Computed values

compound  symmetry  theory  remark  formation energy referenced to the P4/mmm phases of LaMn2Al2C and LaMn2Ga2C [meV/atom]
LaMn2AlGaC  P4mm  r2SCAN  doubtful: the reference from which the result counts may be unsound  -20.42